Relaxed structures from a DFT study of interstitial N at the threading mixed (a+c) dislocation in GaN (P63mc)

They can include metastable forms and reference structures, such as a clean host or a free molecule. Learned potentials proposed many of the starting structures, and made any amorphous part.

The defect in the dipole's cell (Ga336N337, net moment 1 μB), relaxed in r2SCAN:
673
Lattice="19.2073 -19.3712 2.4399 18.9034 19.3712 -3.2153 0 0 10.3674" pbc="T T T"
N 16.961 12.004 -1.862
N 21.71 9.22 -1.771
N 20.177 11.988 -1.753
N 23.343 11.996 -1.786
N 15.495 14.857 -1.803
N 18.745 14.772 -1.653
N 21.935 14.762 -1.631
Ga 28.036 7.458 -1.467
Ga 13.683 10.172 -1.55
Ga 26.454 10.159 -1.357
N 20.647 17.534 -1.427
N 17.471 17.571 -1.439
Ga 16.895 10.127 -1.272
Ga 15.347 12.959 -1.312
Ga 24.898 7.437 -1.188
Ga 23.299 10.162 -1.171
Ga 24.946 12.911 -1.177
Ga 26.548 4.745 -1.102
Ga 18.54 7.357 -1.139
Ga 21.746 7.395 -1.081
Ga 20.115 10.138 -1.144
Ga 18.582 12.902 -1.123
Ga 21.782 12.908 -1.083
Ga 17.171 15.698 -0.994
Ga 20.312 4.619 -0.913
Ga 23.471 4.658 -0.936
Ga 20.375 15.671 -0.932
Ga 28.377 2.154 -0.809
Ga 25.369 1.927 -0.702
Ga 19.104 18.451 -0.708
Ga 35.477 0.975 -0.626
Ga 32.507 1.315 -0.578
Ga 19.117 1.825 -0.626
Ga 22.257 1.87 -0.638
Ga 30.328 -0.37 -0.504
Ga 27.332 -0.788 -0.378
Ga 24.199 -0.89 -0.343
N 7.094 4.648 -0.281
N 32.639 4.793 -0.314
Ga 12.849 0.536 -0.128
Ga 34.249 3.821 -0.086
N 10.361 4.583 -0.113
N 8.868 7.407 -0.066
Ga 26.202 -3.625 -0.002
Ga 9.89 0.839 0.032
Ga 6.751 0.91 0.041
N 31.337 -4.387 0.133
Ga 3.604 0.917 0.055
N 10.527 10.222 0.095
Ga 29.503 -3.555 0.21
N 12.122 7.335 0.219
Ga 16.787 -3.805 0.317
Ga 5.465 3.699 0.264
Ga 8.666 3.668 0.331
N 29.539 4.831 0.343
N 13.721 4.415 0.406
N 13.728 10.187 0.423
Ga 31.155 3.892 0.539
Ga 7.221 6.477 0.452
N 27.999 7.464 0.475
Ga 11.931 3.58 0.558
Ga 10.434 6.422 0.638
N 15.329 7.291 0.592
N 26.414 10.176 0.588
Ga 31.285 -6.289 0.732
N 12.204 -4.78 0.733
N 16.92 10.133 0.694
N 15.385 12.981 0.657
Ga 15.397 -6.596 0.839
N 26.578 4.699 0.837
N 18.561 7.338 0.825
N 24.889 7.422 0.757
N 20.117 10.14 0.813
N 23.281 10.168 0.779
N 18.582 12.922 0.837
N 24.903 12.941 0.772
N 10.646 -7.446 0.897
N 17.119 4.509 0.927
N 21.754 7.38 0.873
Ga 12.084 9.217 0.866
N 21.758 12.929 0.87
N 33.477 -1.641 0.986
N 20.347 4.587 1.047
N 23.503 4.63 1.015
Ga 13.674 6.297 1.019
Ga 29.628 6.598 0.963
N 17.157 15.733 0.967
N 20.341 15.707 1.024
Ga 13.844 -9.277 1.088
N 28.61 2.049 1.123
Ga 28.025 9.27 1.087
Ga 13.707 12.058 1.077
N 7.557 -7.395 1.245
Ga 13.846 -4.067 1.192
Ga 33.128 -3.532 1.242
N 25.454 1.889 1.249
Ga 15.28 9.181 1.191
N 19.057 18.496 1.246
Ga 12.279 -6.591 1.345
N 9.23 -4.674 1.274
N 35.421 1.018 1.33
N 32.318 1.32 1.318
N 19.151 1.783 1.332
N 22.305 1.84 1.318
Ga 26.5 6.544 1.336
N 30.293 -0.445 1.404
N 16 1.639 1.351
Ga 28.204 3.887 1.45
Ga 16.947 6.404 1.405
Ga 18.509 9.206 1.408
Ga 24.879 9.253 1.354
Ga 16.94 11.99 1.356
Ga 23.345 11.992 1.448
Ga 15.476 14.81 1.409
Ga 10.694 -9.244 1.519
N 6.169 -4.614 1.501
Ga 23.363 6.487 1.526
Ga 21.716 9.23 1.461
Ga 20.163 11.98 1.474
N 11.202 -1.992 1.565
N 24.224 -0.919 1.611
N 27.346 -0.829 1.566
Ga 15.591 3.514 1.583
Ga 20.181 6.456 1.551
Ga 18.721 14.748 1.569
Ga 21.915 14.746 1.599
N 8.065 -1.856 1.686
N 14.757 -1.372 1.703
N 17.893 -1.06 1.72
N 21.067 -0.965 1.653
Ga 35.16 -0.859 1.739
Ga 18.794 3.655 1.743
Ga 25.115 3.746 1.683
Ga 9.169 -6.511 1.79
N 4.909 -1.836 1.763
N 12.83 0.566 1.802
Ga 21.977 3.704 1.767
N 34.188 3.85 1.839
Ga 17.446 17.536 1.784
Ga 20.617 17.513 1.8
Ga 10.834 -3.83 1.855
N 23.02 -3.71 1.931
Ga 32.11 -0.567 1.862
Ga 27.118 1.051 1.945
N 19.865 -3.753 2.015
N 26.22 -3.661 1.956
N 3.619 0.941 2.01
N 6.772 0.937 1.995
N 9.903 0.879 1.983
Ga 23.936 0.953 2.03
Ga 30.377 1.57 2.015
N 23.093 -14.718 2.124
Ga 7.774 -3.713 2.139
N 29.464 -3.502 2.124
Ga 17.656 0.828 2.101
Ga 20.783 0.91 2.071
Ga 33.926 2.001 2.131
N 19.937 -14.712 2.195
N 21.622 -6.487 2.183
N 24.815 -6.453 2.158
Ga 14.65 0.574 2.248
N 5.486 3.722 2.222
N 21.644 -11.974 2.272
N 24.839 -11.96 2.25
N 23.274 -9.22 2.257
N 26.492 -9.185 2.313
N 28.061 -6.379 2.304
N 16.766 -3.888 2.254
Ga 4.642 -3.695 2.258
Ga 25.862 -1.782 2.347
Ga 29.018 -1.625 2.281
N 8.695 3.701 2.293
N 16.841 -14.634 2.39
N 18.492 -11.961 2.439
N 20.098 -9.245 2.361
N 18.47 -6.544 2.373
Ga 19.543 -1.887 2.433
Ga 22.701 -1.839 2.368
Ga 12.875 -1.4 2.405
Ga 9.711 -1.005 2.387
N 31.059 3.654 2.441
N 7.241 6.494 2.412
Ga 19.676 -18.455 2.531
Ga 16.384 -2.042 2.532
Ga 3.364 -0.925 2.492
Ga 6.532 -0.932 2.454
N 11.963 3.599 2.515
N 16.937 -9.264 2.626
Ga 24.657 -4.577 2.648
N 10.469 6.438 2.605
Ga 21.508 -15.679 2.728
N 31.355 -6.288 2.707
Ga 21.484 -4.622 2.681
Ga 11.567 1.702 2.714
Ga 2.077 1.849 2.739
Ga 8.396 1.82 2.726
Ga 5.233 1.853 2.714
Ga 18.385 -15.665 2.843
N 15.335 -11.943 2.763
Ga 23.239 -7.366 2.837
N 15.339 -6.569 2.778
Ga 27.916 -4.469 2.756
Ga 32.644 4.613 2.835
N 12.12 9.21 2.838
Ga 20.08 -12.911 2.946
Ga 23.238 -12.9 2.853
Ga 21.705 -10.148 2.938
Ga 24.883 -10.115 2.907
Ga 20.089 -7.409 2.95
Ga 26.447 -7.311 2.886
Ga 18.383 -4.689 2.856
Ga 7.113 4.62 2.941
N 29.576 6.475 2.905
Ga 28.09 -10.1 3.031
N 13.789 -9.248 3.028
N 13.728 -3.788 3.011
N 13.736 6.306 2.997
N 27.983 9.215 3.028
N 13.724 12.08 3.05
Ga 18.56 -10.157 3.124
Ga 29.682 -7.256 3.134
Ga 10.366 4.539 3.1
Ga 16.956 -12.867 3.186
N 12.211 -11.907 3.238
Ga 16.968 -7.448 3.24
N 33.151 -3.509 3.209
Ga 8.857 7.39 3.151
N 15.311 9.181 3.163
N 12.217 -6.536 3.285
Ga 15.317 -4.73 3.333
N 26.453 6.492 3.277
N 24.856 9.231 3.3
Ga 10.492 10.208 3.307
N 16.958 12.01 3.324
Ga 31.421 -4.435 3.382
N 28.138 3.783 3.396
N 16.976 6.385 3.371
Ga 12.083 7.31 3.429
N 18.525 9.203 3.369
N 21.712 9.219 3.414
N 20.175 11.99 3.432
N 23.344 11.994 3.398
N 15.489 14.873 3.384
Ga 15.415 -10.154 3.46
N 10.642 -9.216 3.46
N 15.535 3.522 3.523
N 20.176 6.433 3.508
N 23.337 6.454 3.476
N 18.741 14.779 3.532
Ga 13.837 -12.817 3.638
N 25.069 3.693 3.629
Ga 13.758 4.426 3.642
Ga 29.81 4.666 3.603
Ga 13.682 10.176 3.633
N 21.934 14.763 3.553
Ga 13.842 -7.453 3.682
N 9.111 -6.471 3.734
N 35.118 -0.815 3.693
N 18.758 3.623 3.701
N 21.937 3.661 3.721
Ga 28.067 7.417 3.709
N 17.461 17.591 3.747
N 10.739 -3.746 3.791
N 32.09 -0.561 3.801
Ga 15.295 7.3 3.803
Ga 26.463 10.146 3.828
N 20.643 17.539 3.757
Ga 12.271 -10.116 3.892
N 27.035 0.981 3.899
N 30.246 1.34 3.94
Ga 16.894 10.13 3.912
Ga 15.343 12.967 3.873
Ga 12.353 -4.735 3.979
N 20.73 0.859 4.023
N 23.873 0.899 3.984
Ga 18.543 7.358 4.045
Ga 24.915 7.425 3.995
Ga 20.116 10.138 4.04
Ga 23.304 10.158 4.012
Ga 24.948 12.906 4.007
Ga 10.713 -7.424 4.142
N 7.708 -3.664 4.085
N 17.608 0.785 4.05
N 33.861 2.075 4.076
Ga 17.075 4.56 4.141
Ga 26.619 4.725 4.07
Ga 21.753 7.393 4.103
Ga 18.58 12.907 4.061
Ga 21.782 12.907 4.1
N 4.591 -3.655 4.21
N 28.943 -1.737 4.25
Ga 33.477 -1.725 4.205
N 14.613 0.544 4.181
Ga 23.499 4.654 4.246
Ga 17.17 15.711 4.19
N 22.648 -1.892 4.323
N 25.81 -1.841 4.303
N 12.821 -1.329 4.341
N 9.65 -0.953 4.347
Ga 28.533 2.085 4.343
Ga 20.323 4.619 4.271
Ga 20.375 15.674 4.251
N 19.491 -1.944 4.388
N 3.31 -0.882 4.447
N 6.472 -0.885 4.41
N 19.67 -18.423 4.487
Ga 7.582 -7.392 4.488
Ga 9.26 -4.698 4.518
N 16.381 -2.122 4.483
Ga 35.357 0.969 4.55
Ga 32.179 1.289 4.475
Ga 22.273 1.87 4.543
Ga 25.419 1.92 4.467
Ga 19.102 18.456 4.478
N 21.431 -4.666 4.633
N 24.626 -4.616 4.607
Ga 30.311 -0.535 4.592
Ga 15.977 1.715 4.573
Ga 19.123 1.825 4.557
N 21.517 -15.659 4.681
Ga 6.162 -4.627 4.737
N 27.899 -4.539 4.725
N 11.503 1.786 4.672
N 2.016 1.891 4.692
N 5.182 1.894 4.668
N 8.353 1.869 4.682
N 18.372 -15.641 4.794
N 23.243 -12.886 4.808
N 23.216 -7.384 4.791
N 18.304 -4.75 4.802
Ga 11.15 -2.077 4.799
Ga 24.198 -0.886 4.842
Ga 27.334 -0.798 4.801
N 32.517 4.695 4.812
N 20.067 -12.899 4.896
N 21.686 -10.148 4.889
N 24.885 -10.116 4.865
N 20.042 -7.432 4.897
N 26.446 -7.334 4.85
Ga 8.033 -1.887 4.913
Ga 14.729 -1.289 4.941
Ga 17.872 -0.999 4.942
Ga 21.041 -0.927 4.88
N 7.09 4.647 4.903
N 28.113 -10.103 4.997
Ga 4.879 -1.857 4.991
Ga 34.176 3.801 5.039
N 16.919 -12.863 5.128
N 18.52 -10.164 5.068
N 29.717 -7.274 5.108
Ga 12.849 0.537 5.056
N 10.359 4.583 5.07
N 8.867 7.406 5.118
N 16.896 -7.486 5.183
Ga 19.851 -3.715 5.248
Ga 22.997 -3.678 5.158
Ga 26.197 -3.629 5.177
Ga 9.888 0.841 5.216
Ga 3.586 0.919 5.238
Ga 6.744 0.912 5.225
Ga 18.142 -17.504 5.253
N 15.197 -4.825 5.271
N 31.311 -4.375 5.311
N 10.527 10.222 5.279
Ga 19.979 -14.752 5.432
Ga 23.125 -14.746 5.355
N 15.354 -10.188 5.404
Ga 21.62 -6.462 5.416
Ga 24.797 -6.427 5.384
Ga 29.463 -3.549 5.377
Ga 5.458 3.699 5.448
N 12.122 7.335 5.403
Ga 21.672 -11.987 5.505
Ga 24.848 -11.97 5.476
Ga 23.279 -9.211 5.487
Ga 26.478 -9.182 5.535
Ga 28.02 -6.367 5.523
Ga 16.786 -3.807 5.502
Ga 8.663 3.668 5.514
Ga 16.89 -14.704 5.64
N 13.763 -12.89 5.572
Ga 20.122 -9.239 5.598
N 13.765 -7.497 5.622
Ga 18.49 -6.519 5.614
N 13.721 4.414 5.59
N 29.758 4.619 5.626
Ga 7.219 6.477 5.636
N 28.031 7.403 5.648
N 13.728 10.189 5.606
Ga 18.535 -11.987 5.678
Ga 11.93 3.58 5.741
N 12.207 -10.163 5.831
Ga 10.433 6.422 5.822
N 15.329 7.292 5.776
N 26.43 10.154 5.772
N 15.38 12.995 5.841
Ga 16.98 -9.283 5.869
Ga 31.278 -6.279 5.911
N 12.203 -4.785 5.917
N 24.902 7.411 5.941
N 16.919 10.136 5.877
Ga 15.398 -12.002 6.017
Ga 15.396 -6.599 6.024
Ga 31.346 3.643 6.035
N 26.609 4.685 6.009
N 18.562 7.339 6.008
Ga 12.085 9.217 6.049
N 20.119 10.139 5.997
N 23.287 10.163 5.962
N 18.582 12.923 6.02
N 24.909 12.932 5.955
N 10.647 -7.455 6.082
N 17.12 4.509 6.111
Ga 29.663 6.503 6.092
N 21.758 7.378 6.056
N 21.761 12.926 6.054
N 17.158 15.737 6.149
N 33.482 -1.595 6.187
N 20.35 4.587 6.23
N 23.513 4.628 6.196
Ga 13.674 6.298 6.202
N 20.343 15.704 6.207
Ga 13.846 -9.287 6.27
N 28.523 1.98 6.285
Ga 28.041 9.229 6.26
Ga 13.707 12.059 6.26
N 7.559 -7.403 6.431
Ga 13.845 -4.071 6.377
Ga 33.119 -3.522 6.426
N 32.025 1.738 6.379
N 25.43 1.884 6.425
Ga 15.28 9.182 6.375
N 19.066 18.495 6.431
Ga 12.29 -11.956 6.481
Ga 12.278 -6.596 6.529
N 9.23 -4.678 6.458
N 30.32 -0.576 6.546
N 35.338 1.053 6.512
N 16 1.638 6.534
N 19.148 1.782 6.515
N 22.297 1.839 6.499
Ga 26.512 6.527 6.518
Ga 24.886 9.245 6.535
Ga 16.938 11.995 6.539
Ga 28.205 3.823 6.605
Ga 16.948 6.405 6.589
Ga 18.509 9.207 6.591
Ga 21.718 9.228 6.643
Ga 23.348 11.988 6.631
Ga 15.472 14.827 6.595
Ga 10.701 -9.257 6.704
N 6.169 -4.616 6.685
N 11.201 -1.994 6.749
Ga 20.183 6.456 6.734
Ga 23.368 6.485 6.707
Ga 20.164 11.979 6.657
N 21.066 -0.966 6.837
N 24.224 -0.92 6.798
N 27.349 -0.84 6.755
Ga 15.59 3.515 6.765
Ga 18.722 14.746 6.753
Ga 21.918 14.743 6.782
N 8.064 -1.857 6.87
N 4.907 -1.836 6.947
N 14.757 -1.373 6.887
N 17.892 -1.061 6.904
Ga 35.162 -0.834 6.939
Ga 18.795 3.656 6.925
Ga 21.979 3.704 6.948
Ga 25.123 3.744 6.86
Ga 9.171 -6.516 6.974
Ga 10.834 -3.832 7.039
N 12.829 0.565 6.986
Ga 30.145 1.284 7.018
N 34.11 3.914 7.002
Ga 17.455 17.53 6.971
Ga 20.623 17.507 6.984
N 23.018 -3.712 7.114
N 26.214 -3.671 7.137
Ga 32.092 -0.65 7.077
Ga 27.042 1.026 7.139
N 18.065 -17.457 7.206
N 19.863 -3.756 7.199
N 3.609 0.942 7.192
N 6.768 0.937 7.179
N 9.901 0.879 7.167
Ga 23.916 0.952 7.213
N 23.083 -14.72 7.309
N 24.813 -6.457 7.342
Ga 7.774 -3.715 7.323
N 29.443 -3.517 7.308
Ga 17.654 0.828 7.285
Ga 20.777 0.909 7.254
Ga 33.861 2.06 7.295
N 19.916 -14.719 7.381
N 24.835 -11.962 7.434
N 23.271 -9.223 7.441
N 21.619 -6.49 7.367
N 16.764 -3.891 7.439
Ga 4.642 -3.696 7.442
Ga 14.65 0.574 7.432
N 5.48 3.722 7.405
N 21.637 -11.978 7.456
N 20.093 -9.25 7.545
N 26.49 -9.189 7.497
N 28.057 -6.388 7.489
Ga 25.857 -1.795 7.53
Ga 28.997 -1.666 7.501
N 8.692 3.701 7.477
N 16.805 -14.656 7.581
N 18.479 -11.971 7.623
N 18.466 -6.549 7.558
Ga 19.542 -1.889 7.617
Ga 22.699 -1.842 7.553
Ga 12.874 -1.4 7.588
Ga 9.71 -1.006 7.571
Ga 6.531 -0.933 7.637
N 7.24 6.494 7.595
Ga 19.63 -18.452 7.712
Ga 16.383 -2.044 7.716
Ga 3.363 -0.924 7.677
N 11.961 3.598 7.698
N 16.927 -9.276 7.812
Ga 24.653 -4.582 7.832
N 10.467 6.438 7.788
Ga 21.494 -15.681 7.912
N 31.355 -6.283 7.889
Ga 21.482 -4.625 7.865
Ga 27.907 -4.484 7.941
Ga 11.566 1.702 7.897
Ga 8.394 1.82 7.909
Ga 2.066 1.851 7.92
Ga 5.228 1.853 7.896
Ga 18.357 -15.675 8.03
Ga 23.233 -12.902 8.037
N 15.317 -11.974 7.959
Ga 23.236 -7.369 8.02
N 15.336 -6.575 7.963
Ga 18.381 -4.693 8.04
N 29.541 6.544 8.031
N 12.12 9.209 8.022
Ga 20.071 -12.916 8.13
Ga 21.701 -10.151 8.122
Ga 24.88 -10.118 8.091
Ga 20.086 -7.413 8.134
Ga 26.444 -7.317 8.071
N 30.996 3.662 8.131
Ga 7.111 4.62 8.125
Ga 32.681 4.731 8.149
Ga 28.09 -10.101 8.215
N 13.783 -9.26 8.21
N 13.727 -3.793 8.194
N 13.734 6.305 8.18
N 27.974 9.236 8.203
N 13.728 12.073 8.232
Ga 18.553 -10.165 8.308
Ga 29.682 -7.256 8.317
Ga 10.365 4.539 8.283
Ga 8.856 7.39 8.335
N 15.311 9.179 8.346
Ga 16.944 -12.883 8.375
N 12.212 -11.928 8.416
Ga 16.963 -7.457 8.424
N 33.139 -3.465 8.395
N 12.215 -6.543 8.468
Ga 15.316 -4.735 8.518
N 28.019 3.786 8.534
N 26.438 6.507 8.463
N 24.851 9.239 8.482
Ga 10.492 10.208 8.491
Ga 15.403 -10.174 8.642
N 10.646 -9.231 8.644
Ga 31.427 -4.437 8.571
N 16.974 6.384 8.555
Ga 12.082 7.309 8.613
N 18.525 9.202 8.552
N 15.531 3.521 8.706
N 20.171 6.433 8.691
N 23.327 6.457 8.658
Ga 13.806 -12.897 8.777
N 25.026 3.692 8.809
Ga 13.756 4.425 8.825
Ga 29.562 4.829 8.817
Ga 13.839 -7.463 8.864
N 9.113 -6.478 8.916
N 35.136 -0.798 8.887
N 30.065 1.529 8.944
N 18.752 3.623 8.884
N 21.919 3.659 8.902
N 10.739 -3.75 8.974
N 32.107 -0.409 8.973
Ga 15.294 7.298 8.987
Ga 12.271 -10.14 9.076
N 26.972 0.978 9.094
Ga 12.352 -4.74 9.162
N 17.605 0.785 9.234
N 20.721 0.857 9.207
N 23.848 0.893 9.167
N 34.067 2.139 9.232
N 31.088 2.589 9.201
Ga 10.713 -7.436 9.324
N 7.71 -3.668 9.269
Ga 17.071 4.56 9.324
N 4.594 -3.66 9.393
Ga 33.473 -1.675 9.407
N 29.001 -1.614 9.432
N 14.612 0.544 9.364
N 22.649 -1.895 9.507
N 25.819 -1.844 9.485
N 12.822 -1.33 9.524
N 9.652 -0.955 9.53
N 19.491 -1.945 9.572
N 3.316 -0.884 9.631
N 6.475 -0.887 9.593
N 19.641 -18.415 9.668
Ga 7.589 -7.407 9.669
Ga 9.261 -4.703 9.701
N 16.382 -2.122 9.666
N 21.433 -4.666 9.817
N 24.632 -4.615 9.792
Ga 15.975 1.715 9.757
N 21.505 -15.656 9.864
Ga 6.165 -4.634 9.92
N 27.919 -4.516 9.911
N 11.504 1.785 9.855
N 2.045 1.893 9.871
N 5.193 1.894 9.851
N 8.357 1.868 9.865
N 18.344 -15.632 9.978
N 23.241 -12.886 9.991
N 24.886 -10.114 10.049
N 23.217 -7.384 9.975
N 26.451 -7.328 10.035
N 18.305 -4.749 9.985
Ga 11.151 -2.08 9.982
N 20.06 -12.898 10.079
N 21.686 -10.148 10.073
N 20.042 -7.432 10.081
Ga 8.035 -1.89 10.097
Ga 14.729 -1.289 10.124
Ga 17.872 -0.999 10.125
Ga 21.042 -0.929 10.063
N 28.113 -10.102 10.181
Ga 4.883 -1.861 10.175
N 16.908 -12.855 10.315
N 18.518 -10.163 10.252
N 29.72 -7.273 10.29
Ga 22.999 -3.679 10.342
Ga 18.116 -17.492 10.431
N 16.897 -7.483 10.366
Ga 19.852 -3.715 10.432
Ga 23.12 -14.746 10.538
N 15.199 -4.823 10.455
Ga 19.967 -14.749 10.615
N 15.35 -10.176 10.584
Ga 21.62 -6.462 10.6
Ga 24.799 -6.425 10.569
N 13.726 -12.864 10.73
Ga 21.669 -11.987 10.689
Ga 24.847 -11.969 10.66
Ga 23.279 -9.21 10.671
Ga 26.48 -9.179 10.719
Ga 28.027 -6.359 10.708
Ga 16.861 -14.697 10.818
Ga 20.121 -9.239 10.781
N 13.765 -7.491 10.805
Ga 18.491 -6.518 10.797
Ga 18.531 -11.984 10.863
N 12.203 -10.146 11.017
Ga 16.98 -9.279 11.051
Ga 15.386 -11.985 11.188
Ga 12.264 -11.93 11.669
N 18.144 -17.445 12.378
